Q: What does RPBE give for a lone iridium adatom at a B step on Ir(111) whose edge has titanium in every second site (remark: the same calculation in r2SCAN+rVV10 missed its lab check on barriers; the adatom is metastable, as it's lower once it enters or rearranges the surface; the added element's arrangement is assumed)?
A: The activation energy for step descent via the exchange mechanism, starting at the upper edge is 0.232 eV.